First-principles data

When La7YO12 (space group Pm) is calculated with HSE06, the energy of mixing from Y2O3 and La2O3 in the Pnma structure is 23.36 meV/atom.